DFT results

PBE0-D4//rev-vdW-DF2 run on sublimation Mg2(NiPr2)2(tBu)2(s) → Mg2(NiPr2)2(tBu)2(g), P21/c phase, molecular solid, 4 formula units in each primitive cell (remark: the same calculation in rev-vdW-DF2 missed its lab check on differences between like compounds) finished: sublimation energy excluding zero-point and thermal contributions = 107.8 kJ mol⁻¹, Δ_subH at 298 K (approximated by static Δ_subE − 2RT) = 102.9 kJ mol⁻¹, change in D4 dispersion energy on sublimation (static, gas minus crystal) = 124.4 kJ mol⁻¹
rev-vdW-DF2 run on sublimation 1/2 Al2(C9H14N2)2(Me)2(s) → AlC10H17N2(g) (C9H14N2 has SMILES CC(C)(C)[N-]Cc1ccc[n-]1), C2/c phase, molecular solid, 4 formula units in each primitive cell (remark: this method missed its lab check on differences between like compounds; this functional's sublimation energies depend on the pseudopotentials) finished: sublimation energy excluding zero-point and thermal contributions = 192.4 kJ mol⁻¹, Δ_subH at 298 K (approximated by static Δ_subE − 2RT) = 187.4 kJ mol⁻¹
rev-vdW-DF2 run on bulk solid Fe3(CO)9S2, P-1 phase, molecular solid, 2 formula units in each primitive cell (remark: this method missed its lab check on differences between like compounds; this functional's sublimation energies depend on the pseudopotentials) finished: sublimation energy excluding zero-point and thermal contributions = 109.7 kJ mol⁻¹, ΔH_sub(298 K) = 105.0 kJ mol⁻¹, cohesive energy of the crystal relative to unrelaxed molecules = 113.2 kJ mol⁻¹, molecular relaxation energy (gas-phase minimum minus isolated molecule at its crystal geometry) = -3.5 kJ mol⁻¹
r2SCAN+rVV10//rev-vdW-DF2 run on sublimation Ga2(C11H23NO3)2(Me)2(s) → Ga2(C11H23NO3)2(Me)2(g) (C11H23NO3 has SMILES COCCN(CC(C)(C)[O-])CC(C)(C)[O-]), molecular crystal (hypothetical), prototype: Al analogue, space group: P-1, f.u. per primitive cell: 1 (remark: the same calculation in rev-vdW-DF2 missed its lab check on differences between like compounds) finished: sublimation energy excluding zero-point and thermal contributions = 209.2 kJ mol⁻¹, ΔH_sub(298 K) = 202.3 kJ mol⁻¹
r2SCAN+rVV10//rev-vdW-DF2 run on sublimation 1/2 Hg2(S2CNEt2)4(s) → HgC10H20N2S4(g), P21/c phase, molecular solid, 2 formula units in each primitive cell (remark: the same calculation in rev-vdW-DF2 missed its lab check on differences between like compounds) finished: sublimation energy excluding zero-point and thermal contributions = 169.6 kJ mol⁻¹, Δ_subH at 298 K (approximated by static Δ_subE − 2RT) = 164.6 kJ mol⁻¹
rev-vdW-DF2 run on solid Sc(C12H19N2)3 (C12H19N2 has SMILES CC(C)N=C(C#CC1CC1)[N-]C(C)C), hypothetical molecular crystal isostructural with the Ho analogue, space group P-1, 2 f.u. per primitive cell, ordered approximation to a disordered crystal (remark: this method missed its lab check on differences between like compounds; this functional's sublimation energies depend on the pseudopotentials) finished: sublimation energy excluding zero-point and thermal contributions = 197.5 kJ mol⁻¹, Δ_subH at 298 K (approximated by static Δ_subE − 2RT) = 192.6 kJ mol⁻¹, cohesive energy of the crystal relative to unrelaxed molecules = 222.8 kJ mol⁻¹, molecular relaxation energy (gas-phase minimum minus isolated molecule at its crystal geometry) = -25.3 kJ mol⁻¹
r2SCAN-D4//rev-vdW-DF2 run on solid Fe(C7H9O2)3 (C7H9O2 has SMILES CC(=O)C1=C([O-])CCC1), molecular crystal, space group P21/c, 4 formula units per primitive cell, hypothetical packing copied from the Al analogue (remark: the same calculation in rev-vdW-DF2 missed its lab check on differences between like compounds) finished: sublimation energy excluding zero-point and thermal contributions = 176.5 kJ mol⁻¹, Δ_subH at 298 K (approximated by static Δ_subE − 2RT) = 171.5 kJ mol⁻¹, change in D4 dispersion energy on sublimation (static, gas minus crystal) = 102.1 kJ mol⁻¹
PBE0-D4//rev-vdW-DF2 run on solid Hf(C5H5)2(CH6B)Cl (CH6B has SMILES [BH3-]C), molecular crystal, space group P21/c, Z = 8 in the primitive cell, hypothetical structure based on the Zr analogue (remark: the same calculation in rev-vdW-DF2 missed its lab check on differences between like compounds) finished: sublimation energy excluding zero-point and thermal contributions = 101.5 kJ mol⁻¹, Δ_subH at 298 K (approximated by static Δ_subE − 2RT) = 96.6 kJ mol⁻¹, change in D4 dispersion energy on sublimation (static, gas minus crystal) = 93.3 kJ mol⁻¹
r2SCAN-D4//rev-vdW-DF2 run on solid Os(C11H17)(C7H5F6) (C11H17 has SMILES CCc1c(C)c(C)[c-](C)c1C, C7H5F6 has SMILES C=C(C=C([CH2-])C(F)(F)F)C(F)(F)F), molecular crystal, space group P21, 2 formula units per primitive cell, hypothetical, built from the Ru analogue's crystal structure with Ru swapped out (remark: the same calculation in rev-vdW-DF2 missed its lab check on differences between like compounds) finished: sublimation energy excluding zero-point and thermal contributions = 99.8 kJ mol⁻¹, Δ_subH at 298 K (approximated by static Δ_subE − 2RT) = 94.9 kJ mol⁻¹, change in D4 dispersion energy on sublimation (static, gas minus crystal) = 69.3 kJ mol⁻¹
PBE0-D4//rev-vdW-DF2 run on sublimation Ga2(C12H26N2O2)2(Me)2(s) → Ga2(C12H26N2O2)2(Me)2(g) (C12H26N2O2 has SMILES CN(C)CCN(CC(C)(C)[O-])CC(C)(C)[O-]), molecular crystal, space group P21/c, Z = 2 in the primitive cell, hypothetical structure based on the Al analogue (remark: the same calculation in rev-vdW-DF2 missed its lab check on differences between like compounds) finished: sublimation energy excluding zero-point and thermal contributions = 150.7 kJ mol⁻¹, Δ_subH at 298 K (approximated by static Δ_subE − 2RT) = 145.8 kJ mol⁻¹, change in D4 dispersion energy on sublimation (static, gas minus crystal) = 167.2 kJ mol⁻¹
r2SCAN+rVV10//rev-vdW-DF2 run on sublimation Mn2(C9H20N3)2(hmds)2(s) → Mn2(C9H20N3)2(hmds)2(g) (C9H20N3 has SMILES CCN(CC)C(=[N-])N(CC)CC), P-1 phase, molecular solid, 2 formula units in each primitive cell (remark: the same calculation in rev-vdW-DF2 missed its lab check on differences between like compounds; the crystal's bond lengths may be wrong, to judge by measurements) finished: sublimation energy excluding zero-point and thermal contributions = 193.6 kJ mol⁻¹, Δ_subH at 298 K (approximated by static Δ_subE − 2RT) = 188.7 kJ mol⁻¹
r2SCAN-D4//rev-vdW-DF2 run on solid Cr(C6H9)(C5H5)(CO)2 (C6H9 has SMILES C1=CCCC[CH-]1), P21/c phase, molecular solid, 4 formula units in each primitive cell (remark: the same calculation in rev-vdW-DF2 missed its lab check on differences between like compounds) finished: sublimation energy excluding zero-point and thermal contributions = 95.1 kJ mol⁻¹, ΔH_sub(298 K) = 89.9 kJ mol⁻¹, change in D4 dispersion energy on sublimation (static, gas minus crystal) = 59.2 kJ mol⁻¹
r2SCAN-D4//rev-vdW-DF2 run on solid Ir(C10H16)(C5Me5) (C10H16 has SMILES CC1=C(C)C(C)C(C)=C1C), molecular crystal, space group Pbca, 8 formula units per primitive cell, hypothetical packing copied from the Rh analogue (remark: the same calculation in rev-vdW-DF2 missed its lab check on differences between like compounds) finished: sublimation energy excluding zero-point and thermal contributions = 94.9 kJ mol⁻¹, Δ_subH at 298 K (approximated by static Δ_subE − 2RT) = 89.9 kJ mol⁻¹, change in D4 dispersion energy on sublimation (static, gas minus crystal) = 69.7 kJ mol⁻¹
PBE0-D4//rev-vdW-DF2 run on solid Fe(C8H18N3)2(tmeda) (C8H18N3 has SMILES CC(C)(C)N=N[N-]C(C)(C)C), C2/c phase, molecular solid, 2 formula units in each primitive cell (remark: the same calculation in rev-vdW-DF2 missed its lab check on differences between like compounds) finished: sublimation energy excluding zero-point and thermal contributions = 113.6 kJ mol⁻¹, Δ_subH at 298 K (approximated by static Δ_subE − 2RT) = 108.6 kJ mol⁻¹, change in D4 dispersion energy on sublimation (static, gas minus crystal) = 133.5 kJ mol⁻¹
r2SCAN+rVV10//rev-vdW-DF2 run on sublimation Sr2(C9H19N4)4(s) → Sr2(C9H19N4)4(g) (C9H19N4 has SMILES CC(=CC(C)=NN(C)C)[N-]N(C)C), P21/c phase, molecular solid, 2 formula units in each primitive cell (remark: the same calculation in rev-vdW-DF2 missed its lab check on differences between like compounds) finished: sublimation energy excluding zero-point and thermal contributions = 250.4 kJ mol⁻¹, Δ_subH at 298 K (approximated by static Δ_subE − 2RT) = 245.4 kJ mol⁻¹
r2SCAN-D4//rev-vdW-DF2 run on solid Lu(C13H32N3Si2)(hmds)2 (C13H32N3Si2 has SMILES CC(C)N=C([N-]C(C)C)N([Si](C)(C)C)[Si](C)(C)C), molecular crystal, space group P21/c, Z = 4 in the primitive cell, hypothetical structure based on the Ce analogue (remark: the same calculation in rev-vdW-DF2 missed its lab check on differences between like compounds) finished: sublimation energy excluding zero-point and thermal contributions = 138.8 kJ mol⁻¹, Δ_subH at 298 K (approximated by static Δ_subE − 2RT) = 133.9 kJ mol⁻¹, change in D4 dispersion energy on sublimation (static, gas minus crystal) = 112.3 kJ mol⁻¹
rev-vdW-DF2 run on solid Sm(C2H12B2N)3(thf) (C2H12B2N has SMILES [BH3-][N+]([BH3-])(C)C), molecular crystal, space group Pca21, 8 formula units per primitive cell (remark: this method missed its lab check on differences between like compounds; this functional's sublimation energies depend on the pseudopotentials) finished: sublimation energy excluding zero-point and thermal contributions = 142.1 kJ mol⁻¹, Δ_subH at 298 K (approximated by static Δ_subE − 2RT) = 137.2 kJ mol⁻¹, cohesive energy of the crystal relative to unrelaxed molecules = 148.4 kJ mol⁻¹, molecular relaxation energy (gas-phase minimum minus isolated molecule at its crystal geometry) = -6.2 kJ mol⁻¹
rev-vdW-DF2 run on solid Gd(bipy)(S2CNEt2)3, P21/c phase, molecular solid, 4 formula units in each primitive cell (remark: this method missed its lab check on differences between like compounds; this functional's sublimation energies depend on the pseudopotentials) finished: sublimation energy excluding zero-point and thermal contributions = 267.4 kJ mol⁻¹, Δ_subH at 298 K (approximated by static Δ_subE − 2RT) = 262.5 kJ mol⁻¹, cohesive energy of the crystal relative to unrelaxed molecules = 289.2 kJ mol⁻¹, molecular relaxation energy (gas-phase minimum minus isolated molecule at its crystal geometry) = -21.7 kJ mol⁻¹
rev-vdW-DF2 run on solid Zn(tmeda)(C4H9)2 (C4H9 has SMILES C[CH-]CC), C2/c phase, molecular solid, 2 formula units in each primitive cell (remark: this method missed its lab check on differences between like compounds; this functional's sublimation energies depend on the pseudopotentials) finished: sublimation energy excluding zero-point and thermal contributions = 121.2 kJ mol⁻¹, Δ_subH at 298 K (approximated by static Δ_subE − 2RT) = 116.3 kJ mol⁻¹, cohesive energy of the crystal relative to unrelaxed molecules = 125.7 kJ mol⁻¹, molecular relaxation energy (gas-phase minimum minus isolated molecule at its crystal geometry) = -4.5 kJ mol⁻¹
r2SCAN+rVV10//rev-vdW-DF2 run on the sublimation 1/4 Zn4(C4H10NO)4(Me)4(s) → ZnC5H13NO(g) (C4H10NO has SMILES CCN([O-])CC), molecular crystal, space group P21/c, 4 formula units per primitive cell (remark: the same calculation in rev-vdW-DF2 missed its lab check on differences between like compounds) finished: sublimation energy excluding zero-point and thermal contributions = 161.3 kJ mol⁻¹, Δ_subH at 298 K (approximated by static Δ_subE − 2RT) = 156.3 kJ mol⁻¹
r2SCAN-D4//rev-vdW-DF2 run on 1/2 Mo2Cl10(s) → MoCl5(g), P21/c phase, molecular solid, 4 formula units in each primitive cell (remark: the same calculation in rev-vdW-DF2 missed its lab check on differences between like compounds; the crystal's electronic state is unsure) finished: sublimation energy excluding zero-point and thermal contributions = 81.7 kJ mol⁻¹, ΔH_sub(298 K) = 77.0 kJ mol⁻¹
r2SCAN+rVV10//rev-vdW-DF2 run on solid B3N9Cl6 (SMILES N#[N+]N1[B-](Cl)(Cl)N([N+]#N)[B-](Cl)(Cl)N([N+]#N)[B-]1(Cl)Cl), P21/c phase, molecular solid, 4 formula units in each primitive cell (remark: the same calculation in rev-vdW-DF2 missed its lab check on differences between like compounds) finished: sublimation energy excluding zero-point and thermal contributions = 107.0 kJ mol⁻¹, ΔH_sub(298 K) = 102.1 kJ mol⁻¹
PBE0-D4//rev-vdW-DF2 run on solid Sc(thd)3, C2/c molecular crystal, primitive cell of 4 formula units, disorder represented by an ordered model (remark: the same calculation in rev-vdW-DF2 missed its lab check on differences between like compounds) finished: sublimation energy excluding zero-point and thermal contributions = 132.1 kJ mol⁻¹, ΔH_sub(298 K) = 129.5 kJ mol⁻¹, change in D4 dispersion energy on sublimation (static, gas minus crystal) = 159.6 kJ mol⁻¹
PBE0-D4//rev-vdW-DF2 run on solid Os(C10H16)(cod) (C10H16 has SMILES C=C[CH-]CCC(C)=C([CH2-])C), molecular crystal, space group Pbca, 8 formula units per primitive cell, hypothetical packing copied from the Ru analogue (remark: the same calculation in rev-vdW-DF2 missed its lab check on differences between like compounds) finished: sublimation energy excluding zero-point and thermal contributions = 96.9 kJ mol⁻¹, Δ_subH at 298 K (approximated by static Δ_subE − 2RT) = 91.9 kJ mol⁻¹, change in D4 dispersion energy on sublimation (static, gas minus crystal) = 116.5 kJ mol⁻¹